First-principles data

RPBE predicts that vanadium (V, which isn't a vacancy) on Co's site in Co [Fm-3m] has a solute local moment of -1.2 μB and a change in total magnetic moment due to the defect of -4.9 μB.